First-principles data

PW91 predicts that tetragonal Ag1 In1 (No. 123) (remark: doubtful: it includes the strain energy of another functional's geometry) has a ΔE_mix vs. I4/mmm In and I4/mmm Ag of 18.14 meV atom⁻¹.